First-principles data

formula	case	functional	remark	cation layer 7 effective coordination number (layers numbered from the +P face)	cation layer 8 effective coordination number (layers numbered from the +P face)
Pca2_1 HfO<sub>2</sub> (101) slab in vacuum (8 cation layers)	polar axis c, with 5 H2O taken up on each face per 36 Å² cell	r2SCAN+rVV10	not checked against measurements; it may have no barrier to the lower form; only metastable	6.7	6.5